First-principles data

Crystal & Space group & Case & Method & Remark & Result \\
\hline
gas-phase ion-pair formation e⁻ + Te(NHMe)(NEtMe) → Te(NHMe)⁻ + NEtMe⁺ (rearranged) + e⁻ & - & - & CCSD(T)//ωB97X-D3(BJ) & not checked against measurements & thermodynamic threshold (T = 0 K) 5.48 eV \\
Ru(0001) surface with a 1/4 ML p(2×2) oxygen adlayer in hcp hollow sites & - & C atom (bonded to 3 H and N; C-N 1.46 Å) of intact adsorbed Hf(NEtMe)4, surface coverage 0.57 nm⁻² & RPBE ΔSCF on r²SCAN+rVV10 geometries & its lab check passed, but had no case like this; the hole is probably overscreened in this small cell; a charge-transfer final state, so the main line may lie higher & C 1s core-level binding energy (CLBE, Fermi-level reference, aligned to one measured peak) 286.32 eV \\
a shorted capacitor of polar (Pca21) HfO2 (001) between C-ended TaC(111) electrodes & - & 8 cation planes thick, rock-salt TaC strained to fit the film, single domain, polarization counted from cubic fluorite & PBEsol with a finer k-mesh on r²SCAN+rVV10 geometries & the same calculation in r2SCAN+rVV10 missed its lab check; an electrode reconstructed; an interface reacted; includes any change in the interface's bonding & ferroelectric modulation of the electron barrier height (polarisation away from minus towards the electrode) -0.83 eV \\
amorphous mixed oxide of indium, gallium and zinc in the atomic proportions 3:1:1 & - & H atom (neighbours Zn at 1.76 Å (which has 3 O), Zn at 1.79 Å (4 O); nearest O at 2.83 and 2.84 Å) at an O vacancy holding one H (charge +1; as H on metal; the missing O was bonded to 2 In and 2 Zn; nearest metals Zn at 1.7 Å, Zn at 1.8 Å, In at 2.5 Å, In at 2.7 Å and Zn at 3.6 Å) & HSE06 on r²SCAN geometries & such values missed their lab check, which had only other elements; a learned potential made the glass & ²H quadrupole coupling constant C_Q 0.052 MHz; asymmetry ηQ of the quadrupole coupling tensor 0.31 \\
SiO2(101) (α-cristobalite, single SiOH: 4.9 nm⁻²) & - & surface O atom (bonded to Si; accepting an H bond from F; 0.1 Å above the adsorbate-free surface's top heavy atom) beside reacted atomic F (turned into HF (with H from the slab, with no bond to the surface)), surface coverage 0.61 nm⁻² & r²SCAN ΔSCF on r²SCAN+rVV10 geometries & its lab check passed, but had no case like this; other products may be lower; about the mean of a spin-split line & initial-state contribution to the substrate-referenced oxygen 1s binding-energy shift 1.90 eV \\
otherwise unpassivated InN(10-10) surface & - & reaction GaCl2* → GaCl* + Cl* (decomposition of an adsorbed fragment; the group's Cl moves to a surface In atom that is three or more bonds from its site, and its Ga atom bonds to a surface N atom that is two bonds from its site) at two bonded surface atoms (In-H and N-GaCl2), surface cell area 1.61 nm² & transition-state theory on rev-vdW-DF2//r²SCAN+rVV10 & r2SCAN+rVV10 missed its lab check on barriers; the surface rearranged as it relaxed & log10(k/s⁻¹) from the start of the reaction path at 400 °C 11.3; log10(k/s⁻¹) from the start of the reaction path at 550 °C 11.6; log10(k/s⁻¹) from the start of the reaction path at 700 °C 11.8 \\
surface reaction SiHSi_ads → SiH_ads + Si_ads on single-crystal Rh(100) & - & - & optB88-vdW//rev-vdW-DF2 & the same calculation in rev-vdW-DF2 missed its lab check; an adsorbate has partly split & transition-state energy relative to the adsorbed reactant 0.95 eV \\
4H-SiC & P63mc & vanadium (V, which isn't a vacancy) on Si's site next to a vacancy of Si, 4H polytype, charge -1, spin 1, on the hexagonal site of Si and the quasi-cubic site of Si, about Cs symmetry & r²SCAN on HSE06 geometries & - & N↑ − N↓ summed over all C atoms 1.99 electrons; N↑ − N↓ summed over all Si atoms 0.07 electrons; N↑ − N↓ summed over all V atoms -0.06 electrons \\
free-standing rs-AlN(100) (bulk space group Fm-3m, thickness of 8 cation layers) & - & 2×2 surface unit cell, area 32 Å², H2O adsorbed on both sides, 3 on each & r²SCAN+rVV10 & not checked against measurements; it may have no barrier to the lower form; only metastable & ⟨M–O⟩ bond length of 5-coordinated surface O atoms 2.06 Å; avg. Bader charge of surface O (CN = 5) -1.73 e; average M–OH bond length for surface OH coordinated to 1 cation 1.76 Å; average Bader charge on surface OH species coordinated to 1 metal atom -0.84 e \\
the reaction CH3CH2OH* → CH3CHOH* + H* on Mo(110) precovered with 2.3 (Cp) per nm² & - & 1.75 nm² cell & rev-vdW-DF2 & this method missed its lab check on clean surfaces' barriers; the clean surface's cell may differ in width & transition-state energy relative to that on the clean surface, both referenced to the gas phase 0.28 eV \\
Ni impurity at the coincidence-matched Cu(111)/bilayer-graphene heterointerface & - & solute coverage of one atom per 0.66 nm², surface unit cells matched 12:13, relative rotation 16.1°, -1.5% and -1.5% strain on graphene & rev-vdW-DF2 & the same calculation in r2SCAN missed its lab check; an idealized interface, with no sites tried inside the graphene & Rice-Wang work-of-separation change ΔW_sep per segregated atom ending up on the exposed graphene (positive if strengthening) 3.34 eV \\
the reaction SiH2I2* → SiHI2* + H* on Ni/Si-terminated NiSi(111) precovered with 5.2 I per nm² & - & 1.16 nm² cell & optB88-vdW//rev-vdW-DF2 & the same calculation in rev-vdW-DF2 missed its lab check on clean surfaces' barriers; the layer rearranges into a higher form than its reference, and a lower one may exist & saddle-point energy with respect to the gaseous reactant 0.34 eV \\
a-InZnO (In:Zn = 5:1) & - & O atom (neighbours Zn at 2.02 Å (which has 4 O), In at 2.09 Å (6 O), In at 2.21 Å (6 O), In at 2.29 Å (6 O)), defect-free, melt-quenched sample 6 & HSE06 ΔSCF on r²SCAN geometries & not checked against measurements; a learned potential made the glass & O 1s chemical shift in binding energy, referenced to the average of all O sites in the defect-free film -0.47 eV \\
the gas-phase ligand exchange Rh(hfac)(CO)2 + AlH(CH3)2 → RhH(CO)2 + Al(hfac)(CH3)2 & - & hfac: hexafluoroacetylacetonate & ωB97X-D3(BJ) & - & first reactant's reacting Rh–O bond length 2.05 Å; Mayer bond order of the reacting Rh-O bond in the first reactant 0.74; Hirshfeld partial charge on the Rh atom of the first reactant 0.25 e; Al–H interatomic distance for the bond undergoing reaction in the second reactant 1.59 Å; Al–H Mayer bond order in the second reactant (reacting bond) 0.94; Hirshfeld partial charge on the Al atom of the second reactant 0.55 e \\
the gas-phase ligand exchange TiF4 + GeH4 → TiHF3 + GeH3F & - & - & ωB97M-V//ωB97X-D3(BJ) & - & Eckart κ(T) for the highest transition state at T = 100 °C 1; Eckart κ(T) for the highest transition state at T = 200 °C 1; Eckart κ(T) for the highest transition state at T = 300 °C 1; Eckart κ(T) for the highest transition state at T = 400 °C 1 \\
SiH3/CoSi2(111) (Si-terminated) with 2.7 Cp/nm² preadsorbed & - & 1.49 nm² surface supercell & RPBE//rev-vdW-DF2 & the same calculation in rev-vdW-DF2 missed its lab check on clean surfaces; the search may have missed a lower arrangement of the layer; the clean surface's cell may differ in width & coverage-induced change in adsorption energy from the clean surface (positive if weaker) 0.38 eV \\
non-crystalline SiO2 with 1 mol of OH per 6 mol of Si (simulation cell Si36O75H6) & - & reaction Si-OH + H2S → Si-SH + H2O of one molecule with one Si-OH bond, at one 1.61 Å bond picked as typical, with the attacked Si bonded to 4 O, and the leaving O to 1 H and 1 Si at an angle of 120° to the bond, at the transition state & r²SCAN+rVV10 & the glass is a bond-switching model & imaginary normal-mode frequency with the remainder of the glass matrix immobilized 914 cm^-1; Si···O separation of the attacked centre and the leaving atom 1.88 Å; r(Si_attacked–S_molecule) 2.34 Å; separation of the migrating hydrogen from the molecule-derived sulfur 1.52 Å; distance between the leaving O and the transferred H 1.35 Å \\
rutile TiO2 & P42/mnm & Zn on Ti's site, charge -1, spin 1/2, about Cs symmetry, nucleus: O with 3 Ti at 1.93 to 1.98 Å, 2.68 Å from the atom with the most spin, mean of 2 alike & r²SCAN on HSE06 geometries & this charge is never the stable one; in a test radical the isotropic part was over 25% off the all-electron value & ¹⁷O Fermi contact term -5.45 MHz; A_dip(¹⁷O) (A∥ = A_iso + 2A_dip) -5.54 MHz \\
HfSiO4 & I41/amd & Ni on Hf's site, net spin 3 μB at charge +1 and 2 μB at charge 0 & HSE & such energies were too low in their lab check & vertical photoluminescence energy for electron capture at charge +1 5.34 eV; vertical photoionization energy for electron emission from charge state 0 7.17 eV; vertical optical emission energy, defect to valence band, charge 0 before capture 0.07 eV; vertical hole photoionization energy of the defect in charge state +1 1.90 eV \\
β-Si3N4(10-10) with 4.5 NH2 and 4.5 NH per nm², after replacing 3.0 NH2 per nm² by F & - & 1.32 nm² cell & HSE06//r²SCAN+rVV10 & - & ΔE_vac vs. the unmodified surface (referenced to the potential deep in the slab) 1.00 eV \\
m-ZrO2 & - & complex formed by a Sr dopant on a Zr site and a Ta dopant on a Zr site, charge -2, spin 1/2, about C1 symmetry, nucleus: Ta with 7 O at 1.95 to 2.27 Å, part of the defect and with the most spin & PBEsol on HSE06 geometries & - & integrated spin magnetization in the atom's Voronoi volume 0.458 electrons \\
diffusion of H along the coincidence interface between Ir(111) and N-terminated TiN(111) & - & coincidence-site match of 16:13 surface cells, θ = 13.9°, TiN strain 0.8%, 0.8% & RPBE & the same calculation in r2SCAN missed its lab check; an idealized interface & segregation energy, E_seg, with respect to the most stable bulk site in Ir (negative for attraction) -1.01 eV \\
amorphous mixed oxide of indium, gallium and zinc in the atomic proportions 1:4:1 & - & O atom (neighbours Ga at 1.80 Å (which has 4 O), Ga at 1.81 Å (4 O), Ga at 2.00 Å (4 O); 2.34 Å from the defect) at interstitial H (charge -1; as H on metal; nearest metals Ga at 1.6 Å, Zn at 1.8 Å, Ga at 2.8 Å, Ga at 2.9 Å and Ga at 3.0 Å) & r²SCAN & such values missed their lab check; a learned potential made the glass; usually not the lowest form at this charge & oxygen-17 quadrupolar coupling C_Q 5.82 MHz; asymmetry ηQ of the quadrupole coupling tensor 0.68 \\
free-standing (001) slab of monoclinic (P21/c) ZrO2 with 6 cation layers & - & 2×1 cell, bare, 1 Zn_Zr + 1 V_O per 54 Å² cell, dopants in the second cation layer & one-shot HSE06 on r²SCAN+rVV10 orbitals and geometries & not checked against measurements; the k-mesh can miss a band edge & dopant-side surface ionization potential 8.76 eV; VBM depth below the far-side vacuum level 8.87 eV; electron affinity Eea of the film face nearer the dopant atoms 3.23 eV; depth of the conduction band minimum below the vacuum level of the far face 3.34 eV; theoretical energy band gap (counting any surface states) 5.53 eV \\